Calculated properties

- hydroxylated (101) surface of α-cristobalite SiO2, 4.9 OH nm⁻², all single silanols, reaction O-WCl4* + N2H4 → O-WCl3(NHNH2)* + HCl (co-reactant's ligand exchange; following O-H* + WCl5 → O-WCl4* + HCl; the grafted W is bonded to one O and one OH of the surface), surface cell area 1.63 nm²: RPBE//r2SCAN+rVV10 (remark: not checked against measurements) adsorption energy before reaction (negative if bound) -1.21 eV, reaction energy ΔE, separated reactants → separated products, at the most favorable site found -0.45 eV